First-principles data

monoclinic SrAl4O7(001)/orthorhombic Rb2ZnCl4(010) stack by r²SCAN+rVV10 => work of separation (WoS) 0.66 J/m^2, shortest nearest-neighbour distance across the interface 1.95 angstrom, interface dipole barrier 0.26 eV